{"formula": "orthorhombic copper molybdate (CuMoO₄)", "sg": "Cmcm", "xc": "DFT (r2SCAN)", "formation energy per atom [eV atom⁻¹]": -1.64, "experimental value": "CuMoO4 (P-1): formation enthalpy -225 kcal/mol, or -1.63 eV/atom (298 K)"}
{"formula": "tetragonal Pd₅GaP", "sg": "P4/mmm", "xc": "optB88-vdW", "formation energy per atom [eV atom⁻¹]": -0.51}
{"formula": "hexagonal NbCoSi", "sg": "P-62m", "xc": "SevenNet-0 (machine-learned potential)", "remark": "doubtful: it relaxed to a cell whose proportions differ from the given one's by over 8%", "formation energy per atom [eV atom⁻¹]": -0.59}
{"formula": "orthorhombic V₅P₆", "sg": "Cmmm", "xc": "DFT (PBEsol)", "formation energy per atom [eV atom⁻¹]": -0.39}
{"formula": "trigonal BaMg₂P₂O₈", "sg": "P-3", "xc": "hybrid DFT (HSE06)", "formation energy per atom [eV atom⁻¹]": -2.91}
{"formula": "InAl3N2P2", "sg": "P3m1", "xc": "PET-MAD-S 1.6 (machine-learned potential)", "formation energy per atom [eV atom⁻¹]": -0.57}
{"formula": "rhombohedral ordered In₀.₄Al₀.₆P", "sg": "R3m", "xc": "DFT (PBEsol)", "formation energy per atom [eV atom⁻¹]": -0.40}
{"formula": "Ta2Fe3Co", "sg": "P63/mmc", "xc": "MACE-MPA-0 (machine-learned potential)", "formation energy per atom [eV atom⁻¹]": -0.21}
{"formula": "Eu2YAl6Ge6", "sg": "P-31m", "xc": "DFT (PBEsol)", "formation energy per atom [eV atom⁻¹]": -0.47}
{"formula": "orthorhombic PbCd₃Se₃Te", "sg": "Pmm2", "xc": "TM", "remark": "doubtful: it includes the strain energy of another functional's geometry", "formation energy per atom [eV atom⁻¹]": -0.38}
{"formula": "NaBrF", "sg": "I4/mmm", "xc": "DFT (r2SCAN)", "formation energy per atom [eV atom⁻¹]": -1.91}
{"formula": "orthorhombic MgHg₄Zn₂S₇", "sg": "Imm2", "xc": "SevenNet-l3i5+D3(BJ) (machine-learned potential)", "formation energy per atom [eV atom⁻¹]": -0.57}
{"formula": "hexagonal Ru₂Si", "sg": "P6₃/mmc", "xc": "DFT (r2SCAN)", "formation energy per atom [eV atom⁻¹]": -0.14}
{"formula": "Sr2MnZnO2SeS", "sg": "P3m1", "xc": "vdW-DF-cx", "remark": "doubtful: it includes the strain energy of another functional's geometry", "formation energy per atom [eV atom⁻¹]": -1.93}
{"formula": "Y2Au2ZnHg2", "sg": "P-1", "case": "P-1 order with 75% unlike pairs", "xc": "DFT (PBEsol)", "formation energy per atom [eV atom⁻¹]": -0.60}
{"formula": "Hf2TaCoSi4", "sg": "Pmm2", "xc": "DFT (PBEsol)", "formation energy per atom [eV atom⁻¹]": -0.45}
{"formula": "cubic Co₃Si", "sg": "Pm-3m", "case": "in the ferromagnetic phase", "xc": "DFT (PBEsol)", "formation energy per atom [eV atom⁻¹]": -0.33}
{"formula": "monoclinic C₆Cl₂Sb₂S₄", "sg": "P2₁/c", "xc": "rVV10", "formation energy per atom [eV atom⁻¹]": 0.08}
{"formula": "rhombohedral C₅P₄", "sg": "R3c", "xc": "BEEF-vdW", "formation energy per atom [eV atom⁻¹]": 0.98}
{"formula": "trigonal GaAl₄BP₆", "sg": "P3m1", "xc": "PET-OMAD-S (machine-learned potential)", "formation energy per atom [eV atom⁻¹]": -0.38}
{"formula": "SnBiSe3", "sg": "R-3", "xc": "PET-OMAD-S+D3(BJ) (machine-learned potential)", "formation energy per atom [eV atom⁻¹]": -0.30}
{"formula": "tetragonal NbPt₆Ga", "sg": "P4/mmm", "xc": "DFT-LDA", "formation energy per atom [eV atom⁻¹]": -0.60}
{"formula": "orthorhombic Zr₃Ir₂PdZnIn₂", "sg": "Amm2", "xc": "OFR2", "remark": "doubtful: it includes the strain energy of another functional's geometry", "formation energy per atom [eV atom⁻¹]": -0.72}
{"formula": "Al5SeS4", "sg": "Immm", "xc": "DFT (r2SCAN)", "formation energy per atom [eV atom⁻¹]": -0.53}
{"formula": "tetragonal ZrAgSi₂", "sg": "P4/nmm", "xc": "PET-OMat-S (machine-learned potential)", "formation energy per atom [eV atom⁻¹]": -0.36}
{"formula": "orthorhombic Hf₂Co₃NiSi₄", "sg": "C222", "xc": "SevenNet-l3i5 (machine-learned potential)", "formation energy per atom [eV atom⁻¹]": -0.78}
{"formula": "tetragonal GeHf₂C₂Sn", "sg": "I-4m2", "xc": "DFT (r2SCAN)", "remark": "doubtful: it includes the strain energy of another functional's geometry", "formation energy per atom [eV atom⁻¹]": 0.27}
{"formula": "orthorhombic TiNbNiSi₃", "sg": "Amm2", "xc": "DFT (PBEsol)", "formation energy per atom [eV atom⁻¹]": -0.54}
{"formula": "tetragonal gadolinium cuprate (Gd₂CuO₄)", "sg": "I4/mmm", "xc": "DFT (PBEsol)", "formation energy per atom [eV atom⁻¹]": -2.75}
{"formula": "CuAlGaTe4", "sg": "P222", "xc": "SevenNet-0 (machine-learned potential)", "formation energy per atom [eV atom⁻¹]": -0.35}
{"formula": "tetragonal FrCsPtH₂", "sg": "P4/nmm", "xc": "LAK", "remark": "doubtful: it includes the strain energy of another functional's geometry", "formation energy per atom [eV atom⁻¹]": -0.48}
{"formula": "2H-tantalum ditelluride", "xc": "optB88-vdW", "formation energy per atom [eV atom⁻¹]": -0.31}